{"formula": "Ag4Co", "sg": "Ibam", "case": "+1.5% uniaxial strain along [100], other dimensions held", "xc": "PET-OMat-S (machine-learned potential)", "strain energy per atom [meV/atom]": 1.173, "σ (uniaxial, tension positive) [GPa]": 1.461}
{"formula": "monoclinic Al₂Cd₂SiGeO₈F₂", "sg": "C2", "case": "-0.8% uniaxial strain along [010]", "xc": "PET-OMAD-S (machine-learned potential)", "strain energy per atom [meV/atom]": 0.506, "σ (uniaxial, tension positive) [GPa]": -1.839}
{"formula": "tetragonal PtBa₂O₂F₂", "sg": "I4/mmm", "case": "-3.6% biaxial strain in the (110) plane, other dimensions held", "xc": "r2SCAN", "remark": "doubtful", "strain energy per atom [meV/atom]": 33.90}
{"formula": "orthorhombic Si₃GeC₂", "sg": "Cmc2₁", "case": "+0.5% uniaxial strain along [100]", "xc": "MACE-MPA-0 (machine-learned potential)", "strain energy per atom [meV/atom]": 0.153, "σ (uniaxial, tension positive) [GPa]": 0.769}
{"formula": "trigonal SnCdS", "sg": "P3m1", "case": "-1.2% biaxial strain in the (0001) plane", "xc": "CHGNet 0.3.0 (machine-learned potential)", "strain energy per atom [meV/atom]": 0.638, "half-trace of the in-plane stress tensor (compression negative) [GPa]": -0.302}
{"formula": "zirconium silicon telluride", "case": "nanosheet, +3% uniaxial strain along a shortest lattice vector", "xc": "PBEsol", "remark": "doubtful", "strain energy per atom [meV/atom]": 10.04}
{"formula": "orthorhombic NbTi₃", "sg": "Pmmn", "case": "+0.75% shear strain between [100] and [010]", "xc": "PET-OMat-S (machine-learned potential)", "strain energy per atom [meV/atom]": 0.077, "tangential stress [GPa]": 0.173}
{"formula": "Ba4Ca2SnGeTe8", "sg": "C2/m", "case": "+3% shear strain between [001] and [010]", "xc": "PBEsol", "strain energy per atom [meV/atom]": 4.162, "tangential stress [GPa]": 1.248}
{"formula": "monoclinic Al₂B₄As₃PSb₂", "sg": "Cm", "case": "-3% uniaxial strain along [010]", "xc": "PET-OMat-S (machine-learned potential)", "strain energy per atom [meV/atom]": 8.567, "σ (uniaxial, tension positive) [GPa]": -5.015}
{"formula": "tetragonal Co₆SiSb", "sg": "P4/mmm", "case": "-2.25% uniaxial strain along [001], other dimensions held", "xc": "SevenNet-l3i5 (machine-learned potential)", "strain energy per atom [meV/atom]": 4.635, "σ (uniaxial, tension positive) [GPa]": -5.602}
{"formula": "gamma-Ge3N4", "sg": "Fd-3m", "case": "-2.4% biaxial strain in the (110) plane", "xc": "PET-OMAD-S (machine-learned potential)", "strain energy per atom [meV/atom]": 19.52, "half-trace of the in-plane stress tensor (compression negative) [GPa]": -13.78}
{"formula": "orthorhombic Mg₂PN₃", "sg": "Cmc2₁", "case": "+2.4% uniaxial strain along [010], other dimensions held", "xc": "PET-OMAD-S (machine-learned potential)", "strain energy per atom [meV/atom]": 5.189, "σ (uniaxial, tension positive) [GPa]": 6.261}
{"formula": "In2B2Al3As7", "sg": "R3m", "case": "-3% biaxial strain in the (0001) plane", "xc": "LAK", "strain energy per atom [meV/atom]": 20.34, "half-trace of the in-plane stress tensor (compression negative) [GPa]": -5.006}
{"formula": "In3GaTe2Se2", "sg": "R3m", "case": "+1.2% biaxial strain in the (0001) plane", "xc": "r²SCAN+D3(BJ)", "strain energy per atom [meV/atom]": 2.024, "half-trace of the in-plane stress tensor (compression negative) [GPa]": 0.878}
{"formula": "tetragonal Pt₆MnCr", "sg": "P4/mmm", "case": "-2% biaxial strain in the (110) plane", "xc": "r2SCAN", "remark": "doubtful", "strain energy per atom [meV/atom]": 13.28}
{"formula": "monoclinic NbYPb₂O₆", "sg": "C2/m", "case": "+2.4% biaxial strain in the (001) plane, other dimensions held", "xc": "PET-OMat-S (machine-learned potential)", "strain energy per atom [meV/atom]": 14.93, "half-trace of the in-plane stress tensor (compression negative) [GPa]": 6.415}
{"formula": "SnS2", "sg": "R-3m", "case": "-1.2% uniaxial strain along [1-100]", "xc": "LDA", "strain energy per atom [meV/atom]": 1.180, "σ (uniaxial, tension positive) [GPa]": -1.419}
{"formula": "CsCl-type RhIn", "sg": "Pm-3m", "case": "-1.5% biaxial strain in the (001) plane", "xc": "r2SCAN", "remark": "doubtful", "strain energy per atom [meV/atom]": -4.927}
{"formula": "trigonal Al₆Te₂Se₃S", "sg": "P3m1", "case": "+2% biaxial strain in the (0001) plane", "xc": "PET-OMAD-S+D3(BJ) (machine-learned potential)", "strain energy per atom [meV/atom]": 6.127, "half-trace of the in-plane stress tensor (compression negative) [GPa]": 1.897}
{"formula": "In2AlSb3", "sg": "I4/mmm", "case": "-3% uniaxial strain along [110]", "xc": "MACE-MPA-0 (machine-learned potential)", "strain energy per atom [meV/atom]": 8.656, "σ (uniaxial, tension positive) [GPa]": -3.583}
{"formula": "hexagonal lanthanum oxysulphide", "sg": "P3̄m1", "case": "+1.5% biaxial strain in the (0001) plane", "xc": "PBEsol", "strain energy per atom [meV/atom]": 4.889, "half-trace of the in-plane stress tensor (compression negative) [GPa]": 2.662}
{"formula": "tetragonal Pd₅Co₃", "sg": "P4/mmm", "case": "+3% biaxial strain in the (001) plane, other dimensions held", "xc": "PBEsol", "strain energy per atom [meV/atom]": 30.38, "half-trace of the in-plane stress tensor (compression negative) [GPa]": 11.31}
{"formula": "C4H3N3", "sg": "Pc", "case": "+1.5% uniaxial strain along [001]", "xc": "rVV10", "strain energy per atom [meV/atom]": 0.418, "σ (uniaxial, tension positive) [GPa]": 0.833}
{"formula": "monoclinic Bi₂SrO₄", "sg": "C2/m", "case": "-3% biaxial strain in the (100) plane, other dimensions held", "xc": "r²SCAN+D3(BJ)", "strain energy per atom [meV/atom]": 12.48, "half-trace of the in-plane stress tensor (compression negative) [GPa]": -3.659}